DFT results

[DFT (r2SCAN)] CdHg3ZnS5 [R3m]: lowest optical-branch frequency at the BZ center (negative for an imaginary mode) = 18.32 cm^-1
[PET-OMAD-S (machine-learned potential)] GaZn2Rh6Hf3 [Immm, #71]: lowest optical-branch frequency at the BZ center (negative for an imaginary mode) = 81.62 cm^-1
[r²SCAN+D3(BJ)] CaBa2Cl6 [P-62m, #189], on the lattice of Ba2SrCl6: lowest optical-branch frequency at the BZ center (negative for an imaginary mode) = 58.14 cm^-1, one-third of the trace of the high-frequency dielectric tensor = 3.135, isotropically averaged refractive index n(λ → ∞) = 1.771, optical birefringence (extraordinary minus ordinary) = -0.025
[DFT-PBEsol] InAl5As4Bi2 [P3m1, #156]: lowest optical-branch frequency at the BZ center (negative for an imaginary mode) = 12.75 cm^-1
[DFT (r2SCAN)] Ga3Pd2 [P-3m1, #164]: lowest optical-branch frequency at the BZ center (negative for an imaginary mode) = 97.34 cm^-1
[DFT (LDA)] IrSrLiH6 [F-43m, #216]: lowest optical-branch frequency at the BZ center (negative for an imaginary mode) = 136.9 cm^-1
[DFT-PBEsol] gallium nitride (GaN) [R3m, #160], +1.6% biaxial strain in the (0001) plane: lowest optical-branch frequency at the BZ center (negative for an imaginary mode) = 87.81 cm^-1, one-third of the trace of the high-frequency dielectric tensor = 6.135, isotropically averaged refractive index n(λ → ∞) = 2.477; vs experiment: unstrained GaN (P63mc): refractive index 2.32 (at 1550 nm); unstrained GaN (wurtzite, P63mc): electronic permittivity 5.35 (high-frequency)
[SOGGA] AlWTaTi [F-43m, #216]: lowest optical-branch frequency at the BZ center (negative for an imaginary mode) = 152.4 cm^-1
[DFT-PBEsol] In2Al3N5 [R3m], +2% biaxial strain in the (0001) plane: lowest optical-branch frequency at the BZ center (negative for an imaginary mode) = 62.80 cm^-1
[SevenNet-0 (machine-learned potential)] Al3InNSb3 [R3m, #160]: lowest optical-branch frequency at the BZ center (negative for an imaginary mode) = 25.73 cm^-1
[r²SCAN+D3(BJ)-ATM] SrCO3 [R3m], +2% uniaxial strain along [1-100], other dimensions held: lowest optical-branch frequency at the BZ center (negative for an imaginary mode) = 134.6 cm^-1, one-third of the trace of the high-frequency dielectric tensor = 2.716, isotropically averaged refractive index n(λ → ∞) = 1.648; vs experiment: unstrained SrCO3 (Pnma): refractive index 1.61 (at 589 nm)
[GFN1-xTB (tight binding)] Ag4NaBr5 [I4/mmm, #139], +1.6% biaxial strain in the (001) plane, other dimensions held: lowest optical-branch frequency at the BZ center (negative for an imaginary mode) = 15.48 cm^-1
[DFT-PBEsol] Zn4SSeTe2 [Cm, #8], +3% uniaxial strain along [010]: lowest optical-branch frequency at the BZ center (negative for an imaginary mode) = 47.72 cm^-1
[DFT-PBEsol] Ni9FeMn2 [P-3m1, #164]: lowest optical-branch frequency at the BZ center (negative for an imaginary mode) = 132.9 cm^-1
[HISS] Ca2SnO4 [Pbam], +3% biaxial strain in the (001) plane, other dimensions held: lowest optical-branch frequency at the BZ center (negative for an imaginary mode) = 99.70 cm^-1
[DFT-PBEsol] InCuSiS4 [I-4, #82], -0.5% biaxial strain in the (001) plane: lowest optical-branch frequency at the BZ center (negative for an imaginary mode) = 83.99 cm^-1, one-third of the trace of the high-frequency dielectric tensor = 7.221, isotropically averaged refractive index n(λ → ∞) = 2.687